DFT results

Compound  Symmetry  Functional  Mean phonon frequency (Cr) [cm-1]  Mean phonon frequency (P) [cm-1]  Mean phonon frequency (S) [cm-1]
CrP2S7  C2  r²SCAN+rVV10  205  370  239